DFT results

Q: What does HSE06 give for a sheet of C3NH5I (on the lattice of C3NH5Br) (remark: doubtful)?
A: The hole eff. mass (directional harmonic avg.) is 2.325 m₀.

Q: What does rSCAN give for As1 In1 S3 Se1 (P1, no. 1)?
A: The hole eff. mass (directional harmonic avg.) is 0.955 m₀.

Q: What does GLLB-SC give for Cd1 Pb2 S2 Se1 (Imm2, no. 44)?
A: The hole eff. mass (directional harmonic avg.) is 0.289 m₀.

Q: What does LDA give for Al3 Ga5 S1 Se7 (P3m1, no. 156) (pressurized to 1.5 GPa)?
A: The hole eff. mass (directional harmonic avg.) is 0.327 m₀.

Q: What does r2SCAN give for Hf1 K1 O6 Ti1 Y1 (F-43m, no. 216) (pressurized to 8 GPa) (remark: doubtful)?
A: The hole eff. mass (directional harmonic avg.) is 1.199 m₀.

Task: estimate the r²SCAN+D3(BJ) result for C4H4N8 (P2_1/c, no. 14) (pressurized to 4 GPa) (remark: doubtful).
Answer: hole eff. mass (directional harmonic avg.) 2.223 m₀

Task: estimate the r2SCAN result for Cd1 Pb5 Se3 Te3 (P3m1, no. 156) ((11-20) plane strained biaxially by -1.5%).
Answer: hole eff. mass (directional harmonic avg.) 0.216 m₀, total energy per atom referenced to zero strain 3.233 meV atom⁻¹ and mean in-plane normal stress in the tension-positive convention -1.128 GPa

Task: estimate the rev-vdW-DF2 result for CdGeBr4 (C2/m) (remark: doubtful).
Answer: hole eff. mass (directional harmonic avg.) 1.274 m₀

Q: What does BLYP+D3(BJ) give for F6 N1 O2 P1 (C2/m, no. 12) (+2% (001) biaxial strain, out-of-plane dimension fixed) (remark: doubtful)?
A: The hole eff. mass (directional harmonic avg.) is 8.001 m₀.

Task: estimate the HSE06+D3 result for CClN (I4mm) (remark: doubtful).
Answer: hole eff. mass (directional harmonic avg.) 1.754 m₀

Task: estimate the r2SCAN result for Br1 Cl1 H4 Hg2 N2 (Pmm2, no. 25) ((001) plane strained biaxially by -2.4%).
Answer: hole eff. mass (directional harmonic avg.) 0.822 m₀, total energy per atom referenced to zero strain 2.967 meV atom⁻¹ and mean in-plane normal stress in the tension-positive convention -1.138 GPa

Q: What does r2SCAN give for Al4 As4 In1 Sb1 (R3m, no. 160) ((0001) plane strained biaxially by -0.5%)?
A: The hole eff. mass (directional harmonic avg.) is 0.267 m₀, the total energy per atom referenced to zero strain is 0.595 meV atom⁻¹ and the mean in-plane normal stress in the tension-positive convention is -0.748 GPa.